Within r²SCAN+rVV10, CsInBiH (P3m1) ((0001) in-plane biaxial strain of +2%) is found to have a photon energy at which the absorption coefficient reaches 10 μm⁻¹ of 1.441 eV, a reflectivity R(λ = 589 nm) of 32.54 %, a RI at 589 nm of 3.395, a 589 nm extinction coefficient of 0.903, a RI at 193 nm of 0.881 and a 193 nm extinction coefficient of 1.719.

YSc2AlN4 (Pmmm) was studied in optB88-vdW, where its formation energy equals -1.89 eV atom⁻¹.

W (Pm-3n) (+1% uniaxial strain along [111]) was studied in PBEsol, where its computed band gap equals 0.00 eV. When unstrained W (β, Pm-3n) is measured, the band gap is 0 eV (a metal, no gap).

Within GW (G0W0 from PBE), C4Cl4S3 (P-1) (at 3 GPa) is found to have a computed band gap of 3.75 eV.

Within MS-B86bl, ZrSiS4 (I4_1/amd) is found to have a computed band gap of 1.86 eV.

In2GaAl2BAs6 (P1) (Cm order with 30% unlike pairs) was studied in LMBJ, where its computed band gap equals 0.65 eV.

zincblende ZnPo was studied in PBEsol, where its formation energy equals -0.16 eV atom⁻¹.

MgPbP2 (I-42d) ([001] axis strained by +2.4%, remaining dimensions unchanged) was studied in PBEsol, where its photon energy at which the absorption coefficient reaches 10 μm⁻¹ equals 1.221 eV, its reflectivity R(λ = 589 nm) equals 35.96 %, its RI at 589 nm equals 3.261, its 589 nm extinction coefficient equals 1.487, its RI at 193 nm equals 1.311 and its 193 nm extinction coefficient equals 2.344.